CoGaGe (space group F-43m, #216) / PBEsol / ρ(300 K) 19.7 μΩ-cm
PtAl4 (space group R-3m, #166) / PBEsol / ρ(300 K) 8.0 μΩ-cm
ordered Zr0.5Ti0.5B2 (space group Immm, #71) / r²SCAN / ρ(300 K) 6.2 μΩ-cm
TiMoCN (space group P31m, #157), cell parameters taken from HfMoCN / PBEsol / ρ(300 K) 118.9 μΩ-cm
RuIr2 (space group Cmcm, #63), cell parameters taken from RuCu2 / r²SCAN / ρ(300 K) 5.9 μΩ-cm
LaCuSb (space group P6_3/mmc, #194) / PBEsol / ρ(300 K) 85.5 μΩ-cm
Ta2W3C2N3 (space group P3m1, #156) / r²SCAN / ρ(300 K) 34.7 μΩ-cm
BaAl2Ge2 (space group I4/mmm, #139) / PBEsol / ρ(300 K) 24.2 μΩ-cm
Ta4WMoAg2 (space group Amm2, #38) / PBEsol / ρ(300 K) 50.9 μΩ-cm
Pt2GeSi (space group Cm) / PBEsol / ρ(300 K) 8.3 μΩ-cm
CrB-type YGe (space group Cmcm, #63) / PBEsol / ρ(300 K) 25.2 μΩ-cm; vs observed: resistivity = 79 μΩ cm (298 K)
HfAgSn2 (space group P4/mmm, #123) / PBEsol / ρ(300 K) 26.1 μΩ-cm
Ag2Pd3Sn2 (space group R3m, #160), cell parameters taken from Mg2Pd3Sn2 / r²SCAN / ρ(300 K) 10.9 μΩ-cm
MgPd2Zn3 (space group P6/mmm) / r²SCAN / ρ(300 K) 9.9 μΩ-cm
ordered TiIn0.2Al0.8 (space group P4/mmm, #123) / r²SCAN / ρ(300 K) 20.0 μΩ-cm
YTiAl4 (space group F-43m, #216) / PBEsol / ρ(300 K) 19.3 μΩ-cm